DFT results

compound & case & method & remark & segregation energy from interstitial solution in bulk gold to the energetically most favourable site (negative if bound) [eV] \\
\hline
C at the Σ11 (113)[1-10] symmetric tilt grain boundary in fcc Au & one solute atom per 0.71 nm² & RPBE & the same calculation in r2SCAN missed its lab check & -0.43 \\